First-principles data

Within r2SCAN meta-GGA, HfZrRu2Bi2 (space group P-4m2) (cell parameters taken from HfZrRu2Sb2) is found to have a wavenumber of the lowest-lying optical phonon at the Brillouin zone centre (negative if imaginary) of 77.63 cm⁻¹.